First-principles data

fluorinated monoclinic HfO2(-111), with 18.3 F per nm², reaction Hf(OH)2* + F* + H2O(g) → Hf(OH)3* + HF(g) at a top Hf atom (originally bonded to 6 F; already out on the surface, 6.3 Å from its lattice site), in a rebuilt form of the surface, 1.31 nm² cell / ωB97M-V//r²SCAN+rVV10 (remark: not checked against measurements; includes a rearrangement of the surface; the surface has many rebuilt forms, and lower ones may exist; the surface is metastable, as it has a lower form) / ΔE_uptake of the ligand -0.08 eV
substrate-free film of 6 cation layers cut parallel to (10-10) from a wurtzite-type GaN crystal (P63mc), 2×1 cell, bare, 1 Al_Ga per 33 Å² cell, dopants in the middle layers / r²SCAN+rVV10 (remark: not checked against measurements) / solution energy (taking up wurtzite AlN and giving off wurtzite GaN) 0.036 eV per Al / absolute difference in vacuum-level step between the doped and undoped films 0.01 eV
wurtzite GaN (space group P63mc), B on Ga's site next to interstitial Be, charge +1, spin 1/2, about Cs symmetry, nucleus: Ga with 4 N at 1.94 to 2.04 Å, 3.29 Å from the atom with the most spin / HSE (remark: this charge is never the stable one; the isotropic part lacks core polarization) / gallium-69 hyperfine parameter along the principal axis of weakest coupling 300 MHz / intermediate-magnitude principal value of the ⁶⁹Ga hyperfine tensor 300 MHz / largest-magnitude principal value of the ⁶⁹Ga hyperfine tensor 332 MHz
single interstitial La atom in a-HfSiO4, most stable site in each amorphous cell, cell-averaged / HSE06 on r²SCAN geometries (remark: not checked against measurements; a learned potential made the glass; charge or spin leaves the guest in some cells; a charge between them is left out, as it didn't stay on the guest) / transition level ε(3+/1+) measured from the VBM 4.14 eV
a-Ta2O5 functionalized with OH at 4.7 groups/nm², surface O atom (bonded to Ta, and to Hf of the adsorbate; 1.0 Å below the adsorbate-free surface's top heavy atom) beside the adsorbed product of the step O-H* + O-Hf(NMe2)3* → (O)2Hf(NMe2)2* + HNMe2 (earlier: Hf(NMe2)4 binds at O-H and loses NMe2 as HNMe2), surface coverage 0.79 nm⁻² / PBEsol ΔSCF on r²SCAN+rVV10 geometries (remark: its lab check passed, but had no case like this; one small patch, and a learned potential made the glass; the surface is metastable, as it has a lower form; the product may have lower forms) / E_B(O 1s) (adsorbate-free surface E_vac = 0, calibrated to one experimental line) 534.71 eV / O 1s BE shift from the substrate signal -0.63 eV
monoclinic (P21/c) ZrO2 with La on 6.25% of the cation sites, Sc on 6.25% of the cation sites and compensating vacancies on 3.12% of the O sites, stress-free, one quasi-random Zr28La2Sc2O62 cell / r²SCAN / mean static relative permittivity at constant strain 20.6 / lowest principal static κ at fixed strain 17.7 / intermediate principal low-frequency dielectric constant at constant strain, ionic plus electronic 21.2 / largest principal static dielectric constant at fixed strain 22.9
rutile SnO2, Zn_Sn–F_O pair, charge 0, spin 1/2, about Cs symmetry, nucleus: F with 2 Sn at 2.11 to 2.12 Å, part of the defect, 3.33 Å from the atom with the most spin / PBEsol on HSE06 geometries / N↑ − N↓ in the atom's Voronoi cell 0.000 electrons
Ba-substituted Pbca Hf0.5Zr0.5O2 (antipolar orthorhombic), Ba/(all cations) = 6.25%, compensating O vacancy site fraction = 3.12%, lattice-matched to the polar phase's (111) plane under -2% biaxial strain, own minimum-energy orientation, cation disorder from a single Hf15Zr15Ba2O62 SQS / r²SCAN (remark: not checked against measurements) / relative energy with respect to the ferroelectric Pca2_1 film -34.8 meV per formula unit